Computed values

compound & system & theory & remark & min(a_pc, b_pc, c_pc) [Å] & intermediate pseudocubic lattice constant [Å] & largest pseudocubic lattice parameter [Å] \\
\hline
Ti-substituted Pbca HfO2 (antipolar orthorhombic), Ti/(all cations) = 25% & cell and ions relaxed to zero stress, single Hf24Ti8O64 SQS cell & r2SCAN+rVV10 & not checked against measurements & 4.914 & 4.987 & 5.156 \\
La/Ta-codoped HfO2 in the antipolar Pbca phase, 3.12 cation% La and 3.12 cation% Ta & cell and ions relaxed to zero stress, single Hf30LaTaO64 SQS cell & r2SCAN+rVV10 & not checked against measurements & 5.010 & 5.064 & 5.230 \\
polar Pca2₁ phase of ZrO2 with 3.12 cat.% Ca and compensating vacancies on 1.56% of O sites & film constrained in plane to the (001) net of the polar phase, biaxially strained by +3%, own lowest-energy orientation, alloy modeled by one Zr31CaO63 SQS & DFT (r2SCAN) & not checked against measurements & 4.993 & 5.228 & 5.447 \\
monoclinic (P21/c) Hf0.5Zr0.5O2 with Cd on 3.12% of the cation sites and compensating vacancies on 1.56% of the O sites & stress-free, one quasi-random Zr16Hf15CdO63 cell & DFT-PBEsol & not checked against measurements & 5.124 & 5.193 & 5.298 \\
non-polar orthorhombic (Pbcn) HfO2 with Zr on 25% of the cation sites, with the dopants filling adjacent cation planes in turn, normal to the polar phase's a axis & Hf24Zr8O64 periodic cell, no epitaxial constraint, relaxed lattice & DFT (LDA) & - & 4.906 & 5.146 & 5.632 \\
gadolinium-doped tetragonal ZrO2 (space group P42/nmc) with Gd on 12.5% of its cation sites and compensating vacancies on 3.12% of its O sites & film constrained in plane to the (001) net of the polar phase, biaxially strained by 0%, own lowest-energy orientation, alloy modeled by one Zr28Gd4O62 SQS & r2SCAN+rVV10 & not checked against measurements; the tetragonal cell is distorted, and is tetragonal only on average & 5.110 & 5.132 & 5.293 \\
La/F co-doped ZrO2 (antipolar o-phase, Pbca, 3.12% La on cation sites, 1.56% F on anion sites) & cell and ions relaxed to zero stress, single Zr31LaO63F SQS cell & DFT (LDA) & not checked against measurements & 5.011 & 5.053 & 5.222 \\
calcium-doped tetragonal HfO2 (space group P42/nmc) with Ca on 3.12% of its cation sites and compensating vacancies on 1.56% of its O sites & film constrained in plane to the (111) net of the polar phase, biaxially strained by -1%, own lowest-energy orientation, alloy modeled by one Hf31CaO63 SQS & DFT-PBEsol & not checked against measurements; the tetragonal cell is distorted, and is tetragonal only on average & 5.062 & 5.062 & 5.158 \\
HfO2 with the antipolar Pbca structure & epitaxial constraint: polar phase (011), biaxial strain 0%, orientation chosen by lowest energy for this phase & r2SCAN+rVV10 & not checked against measurements & 4.991 & 5.049 & 5.231 \\
Hf0.5Zr0.5O2 + 6.25 at.% Sb (cation basis), orthorhombic Pbca, antipolar, with 1.56% of O sites empty to balance the dopant charge & cell and ions relaxed to zero stress, single Hf15Zr15Sb2O63 SQS cell & DFT (r2SCAN) & not checked against measurements & 5.037 & 5.105 & 5.271 \\
Ce-doped monoclinic ZrO2 (P21/c) with 6.25% of cation sites substituted & film constrained in plane to the (001) net of the polar phase, biaxially strained by -1%, own lowest-energy orientation, alloy modeled by one Zr30Ce2O64 SQS & DFT (r2SCAN) & not checked against measurements & 5.047 & 5.252 & 5.380 \\
monoclinic Hf0.5Zr0.5O2 of space group P21/c doped with La (3.12% of cation sites) and Al (3.12% of cation sites), compensated by vacancies on 1.56% of O sites & cell and ions relaxed to zero stress, single Hf15Zr15LaAlO63 SQS cell & r2SCAN+rVV10 & not checked against measurements & 5.117 & 5.188 & 5.298 \\